DFT results

| crystal | space group | system | theory | remark | result |
|---|---|---|---|---|---|
| Sc4TeSe | Cmcm | - | r2SCAN+SOC | doubtful: it includes the strain energy of another functional's geometry | formation enthalpy -0.96 eV per atom |
| Zr4CoPd | P4/mcc | (101) surface, 6.2 Å film | HSE12 | - | computed energy gap 0.00 eV |